Calculated properties

Q: What does r2SCAN give for monoclinic Cs2HgSnS4 (C2)?
A: The V/N is 32.9 Å3/atom.

Task: estimate the PBEsol+DMFT result for orthorhombic Co7Ag (Fmm2).
Answer: calculated E_g 0.00 eV